Calculated properties

At the RPBE//rev-vdW-DF2 level, Ti(cyclo[CCHCHCHCH])Cl<sub>3</sub>* → TiCl<sub>3</sub>* + cyclo[CCHCHCHCH]* on the N/Ti-terminated TiN(100) surface (remark: this method puts whole depositions too far uphill) shows a reaction energy (each species adsorbed separately) of 1.39 eV.

At the optB86b-vdW level, a vdW heterojunction of 1L ZrS<sub>2</sub> on 1L H-MoTe<sub>2</sub> with antiparallel AbA-AcB stacking order (sites lettered from the bottom, anions in capitals, strained to a common lattice) (remark: not checked against measurements; rough, as the gap is nearly or fully closed) shows an electrostatic potential step (vacuum above minus below) of -468.5 mV.

At the HSE06 ΔSCF on r²SCAN geometries level, B on Si's site next to interstitial C in diamond cubic Si (Fd-3m) (charge -1, atom: Si with 1 B at 2.03 Å and 3 Si at 2.34 to 2.39 Å, 2.0 Å from the defect) (remark: such values missed their lab check; one k-point can split like atoms by about 0.3 eV; the frozen core may make Si's shifts 10 to 20% too large) shows a core-level Si 2p binding-energy shift (relative to the perfect crystal) of -0.59 eV.

According to LAK on r²SCAN geometries, an O atom (bonded to 4 In; 3.73 Å from the defect) at interstitial H (charge -1; as H on metal; nearest metals In at 1.9 Å, In at 2.0 Å, In at 2.9 Å, In at 3.1 Å and In at 3.1 Å) in In<sub>2</sub>O<sub>3</sub> in the amorphous phase (remark: such values missed their lab check; a learned potential made the glass; usually not the lowest form at this charge) has a quadrupole coupling C_Q of ¹⁷O of -1.72 MHz.

According to harmonic transition-state theory on RPBE//rev-vdW-DF2, H<sub>2</sub>* → 2 H* on C<sub>2</sub>H<sub>5</sub>-precovered Ru(0001) (3.9 C<sub>2</sub>H<sub>5</sub>/nm²) (1.02 nm² cell) (remark: an adsorbed state may be short-lived) has a log10 of the forward rate constant in s⁻¹ (200 °C) of 11.4, a log10 of the forward rate constant in s⁻¹ (300 °C) of 11.7 and a log10 of the forward rate constant in s⁻¹ (400 °C) of 12.0.

At the DLPNO-CCSD(T)/CBS//B3LYP-D4 plus ωB97M-V/SMD solvation level, acid-assisted (H<sub>3</sub>O⁺) Si–N bond breaking by H2O at Si(NH<sub>2</sub>)<sub>2</sub>-NH in the Si3N4 model ring Si(NH<sub>2</sub>)<sub>2</sub>NH(SiH<sub>2</sub>NH) in aqueous medium (3 further explicit waters, etchant at 1 mol/L, associative path) (remark: this method missed its lab check; in ωB97M-V/SMD it lies below a neighboring minimum, so is no barrier from that side) shows a Gibbs energy of the second transition state relative to the separated reactants (H transfer, 25 °C) of -3.8 kJ/mol and a Gibbs energy of the third transition state relative to the separated reactants (2 H transfers, 25 °C) of -7.0 kJ/mol.

According to rev-vdW-DF2, RhCl(CO)<sub>2</sub> adsorbed on Rh(111) with a precoverage of 4.0 NH nm⁻² (1.01 nm² cell) has a net Bader charge on the adsorbate of -0.67 e, a work function change on adsorption of 0.69 eV and a highest harmonic wavenumber of the adsorbate of 1789 cm-1.

According to LDA on r²SCAN+rVV10 geometries, a wurtzite ZnO (11-20) slab model (space group P63mc, 10 cation layers, no substrate) (with 2 H2O taken up on each face per 29 Å² cell) (remark: the same calculation in r2SCAN+rVV10 missed its lab check) has a surface energy (mean of both faces, relative to the crystal and free H2O at 0 K) of -0.59 J/m2 and an energy change from the bare film (per H2O taken up, negative if favorable) of -1.647 eV.

At the DD-RSH-CAM level, hydrogen at a substitutional site in trigonal tellurium shows a distance from the H atom to its nearest neighbour, Te (charge +1) of 1.71 Å, a displacement of the H atom from the lattice site (charge +1) of 1.25 Å, a distance from the H atom to its nearest neighbour, Te (charge -1) of 1.69 Å and a displacement of the H atom from the lattice site (charge -1) of 1.24 Å.

At the HSE06 level, a pair made of a substitutional fluorine impurity at the oxygen site and interstitial fluorine in InGaZnO<sub>4</sub> (indium gallium zinc oxide) (#10) (with its cations ordered, in its lowest form at each charge) (remark: the supercell may bias an open shell's anisotropy; not checked against measurements) shows a transition level above the valence band top at a hydrostatic volume change of -1.5% (+2/+1) of 0.092 eV, a transition level above the valence band top at a hydrostatic volume change of +1.5% (+2/+1) of 0.201 eV, a transition level above the valence band top at -2% biaxial strain in the (001) plane (+2/+1) of 0.215 eV, a transition level above the valence band top at +2% biaxial strain in the (001) plane (+2/+1) of 0.050 eV, a transition level above the valence band top at -1% strain under uniaxial stress along [100] (+2/+1) of 0.140 eV and a transition level above the valence band top at +1% strain under uniaxial stress along [100] (+2/+1) of 0.157 eV.

According to r²SCAN on r²SCAN+rVV10 geometries, a vacuum-separated HfO<sub>2</sub> (001) slab containing 6 cation planes and constructed from the non-centrosymmetric orthorhombic structure (space group Pca2_1) (polar axis c, with 2 HCl taken up on each face per 26 Å² cell, faces named by its polarization as cut) (remark: not checked against measurements) has an energy of the crystal that it was cut from relative to the bulk monoclinic (P21/c) phase of 61.7 meV per cation.

According to r²SCAN+rVV10, 6-atom Pd cluster on the Mo(110) surface (lowest heaped or upright form) has a shortest Pd-Pd distance within the cluster of 2.60 Å, a shortest distance to a surface Mo atom of 2.49 Å, a net Bader charge on the cluster of -2.44 e, a net Hirshfeld spin moment on the cluster of 0.0 μB and an adhesion energy against the free cluster frozen in this shape (positive if bound) of 17.71 eV.

At the PBE0-D3(BJ)/SMD//B3LYP-D4 level, the aqueous cleavage of the Si-O bond of Si(OSiH3)2(OCH3)-OSiH3 (a cluster model of SiO2) by OH⁻ (3 further explicit waters, etchant at 1 mol/L, associative path) (remark: this method missed its lab check; the change with temperature is unreliable) shows a log10 of the Eyring rate per bond in s⁻¹ (80 °C, 1 mol/L of etchant) of 2.0.

At the r²SCAN+rVV10 level, polar o-ZrO<sub>2</sub> co-doped on the cation sublattice with Ga (3.12%) and Nb (3.12%) (stress-free, one quasi-random Zr30GaNbO64 cell) shows a volume per cation site of 33.75 Å³ and a mean polar displacement of the anions from their fluorite sites of 0.273 Å.

According to PBE0-D3(BJ)//ωB97X-D3(BJ), dissociative electron attachment to gas-phase MgCl(NCO) producing MgCl⁻ and NCO (remark: not checked against measurements) has a thermochemical threshold energy at 0 K of 3.06 eV.

According to B2GP-PLYP-D3(BJ)//ωB97X-D3(BJ), the gas-phase ion-pair formation e⁻ + CoMe(CO)2 → CoMe(CO)⁻ + CO⁺ + e⁻ (remark: not checked against measurements) has a thermochemical threshold energy at 0 K of 14.44 eV.

According to B3LYP-D4/C-PCM, the first transition state in the aqueous cleavage of the Si-O bond of Si(OH)3-OSiH3 (a cluster model of SiO2) by acid hydrolysis with H3O⁺ (no further explicit waters, etchant at 1 mol/L, associative path; at this point: Si-O forms) has a Si-O distance (bond to the leaving group) of 1.752 Å, a magnitude of the imaginary frequency of 71 cm-1, a Si-O distance (forming bond) of 2.937 Å and an angle between the forming bond and the bond to the leaving group of 165 degrees.

At the rev-vdW-DF2 level, the reaction CHNH* → HCN* + H* on Ru/Si-terminated CsCl-type RuSi(110) (remark: this method missed its lab check) shows an activation barrier from the adsorbed reactant of 1.43 eV.

At the harmonic transition-state theory on rev-vdW-DF2 level, the reaction Al(Me-amd)(CH3)2* → Al(Me-amd)(CH3)* + CH3* on Cu(111) (Me-amd: N,N'-dimethylacetamidinate) (remark: this method missed its lab check on barriers) shows a log10 of the forward rate constant in s⁻¹ (200 °C) of 9.5, a log10 of the forward rate constant in s⁻¹ (300 °C) of 10.2, a log10 of the forward rate constant in s⁻¹ (400 °C) of 10.7, a log10 of the backward rate constant in s⁻¹ (300 °C, per site at unit coverages) of 7.2 and a log10 of the reaction probability per collision from the gas (300 °C) of -2.5.

According to r²SCAN+rVV10, ZnEt2 adsorbed on β-Si3N4(0001) with 6.0 NH2 and 6.0 NH per nm² (coverage 0.67 per nm², intact) has a net Bader charge on the adsorbate of -0.10 e and a vacuum level shift on adsorption of 0.71 eV.

According to ωB97M-V//r²SCAN+rVV10, the reaction O-H* + O-SiPh(OMe)2* → (O)2SiPh(OMe)* + MeOH (later ligand exchange; following O-H* + SiPh(OMe)3 → O-SiPh(OMe)2* + MeOH; the grafted Si is bonded to one O of the surface) on a-SiO<sub>2</sub> with 4.1 OH/nm² (1.45 nm² cell) (remark: not checked against measurements; may be largely strain; one patch of a glass that a learned potential made) has a reaction energy (to the separated products) of 1.46 eV, a reaction energy (to the adsorbed products, before desorption) of 1.00 eV and a desorption energy of the gaseous product of 0.46 eV.

At the binary-encounter-Bethe (BEB) theory on Hartree-Fock orbitals with an ωB97M-V threshold level, gaseous GeH2(OMe2) (name: (dimethyl ether)dihydridogermanium) (remark: not checked against measurements) shows a peak total electron-impact ionization cross section of 11.8 Å² and an electron energy at the peak of the ionization cross section of 67 eV.

At the r²SCAN on r²SCAN+rVV10 geometries level, the reaction Si-H + H2 → Si-H + H2 of one molecule with one Si-H bond in hydrogenated amorphous silicon (a-Si:H) containing 10% hydrogen (H<sub>12</sub>Si<sub>108</sub> supercell) (mean over 3 typical bonds) (remark: barely checked against measurements; a learned potential made the glass; some cells of the glass have a lower form; probably about 0.2 eV too low, to judge by coupled cluster on molecules) shows a transition-state energy (relative to the free gas and the empty glass) of 2.56 eV.

At the PBE0-D3(BJ)//ωB97X-D3(BJ) level, the reaction Si(OH)<sub>3</sub>(g) + e⁻ → Si(OH)<sub>2</sub>⁺(g) + OH(g) + 2e⁻ (remark: not checked against measurements) shows a thermochemical threshold energy at 0 K of 12.38 eV.

According to scalar-relativistic r²SCAN, a two-atom system of uncharged Cl and I in free space (lowest electronic state found, relative to the separate atoms) (remark: not checked against measurements) has an interaction energy (2 Å apart) of -1.078 eV and an interaction energy (2.2 Å apart) of -2.281 eV.

According to binary-encounter-Bethe (BEB) theory on Hartree-Fock orbitals with an ωB97M-V threshold, gaseous AlH2(iPr) (name: dihydrido(isopropyl)aluminium) (remark: not checked against measurements) has an electron-impact ionization rate coefficient (Maxwellian electrons, kT = 2 eV) of 3.2e-16 m³/s, an electron-impact ionization rate coefficient (Maxwellian electrons, kT = 3 eV) of 2.6e-15 m³/s, an electron-impact ionization rate coefficient (Maxwellian electrons, kT = 5 eV) of 1.7e-14 m³/s and an electron-impact ionization rate coefficient (Maxwellian electrons, kT = 10 eV) of 8.9e-14 m³/s.

At the r²SCAN+rVV10 level, the reaction HfCl4 → HfCl3* + Cl* at a full inhibitor layer of C6H6 (bound by C6H6 → C6H5* + ½ H2; 2.7 per nm²) on clean (110) surface of tungsten (1.48 nm² cell) (remark: not checked against measurements) shows a reaction energy (from the separated reactants to the adsorbed products) of -0.57 eV.

At the CCSD(T)//ωB97X-D3(BJ) level, dissociative ionization of gaseous FeCl<sub>3</sub> into FeCl<sub>2</sub> + Cl⁺ + 2 e⁻ by electron impact (remark: not checked against measurements) shows a thermochemical threshold energy at 0 K of 15.34 eV.

At the RPBE-D3//r²SCAN+rVV10 level, atomic H adsorbed on bare α-Al<sub>2</sub>O<sub>3</sub>(1-102) (coverage 0.82 per nm²) (remark: not checked against measurements) shows an adsorption energy (negative if bound) of -0.81 eV and an adsorption energy (against half a free H2 molecule) of 1.48 eV.

According to rev-vdW-DF2, Mo((CH3)3CN) adsorbed on Mo/Si-terminated tetragonal MoSi2(110) has a C-N bond length within the adsorbate of 1.46 Å.

According to PBEsol on r²SCAN geometries, interstitial cobalt in Mo<sub>2</sub>N (dimolybdenum nitride) (#141) (remark: not checked against measurements; the host's order may not be its lowest; the perfect host can distort, which makes this less sure; a lower, rearranged form of the interstitial may be missing) has a solution energy (against bulk Co) of 2.51 eV.

At the ωB97M-V//ωB97X-D3(BJ) level, gaseous Si(CF3) (name: (trifluoromethyl)silicon) shows a Si 3p share of the orbital emptied by vertical ionization of 91 %, a share of the orbital emptied by vertical ionization that lies outside the free atoms' occupied shells of 4 % and a root-mean-square radius of the orbital emptied by vertical ionization of 1.6 Å.